DFT results

r2SCAN predicts that NbCoAl (Cmcm) has an average formation energy E_f for a vacancy set of 2.62 eV.

r2SCAN gives HfZr3Fe4Ge2Si2 (Pmm2) an average formation energy E_f for a vacancy set of 2.39 eV.

r2SCAN gives Sc8Co12ZnSi3 (P-3m1) an average formation energy E_f for a vacancy set of 1.85 eV.

r2SCAN predicts that Sc2Mg2Zr4Nb2Al9 (P-6m2) has an average formation energy E_f for a vacancy set of 1.69 eV.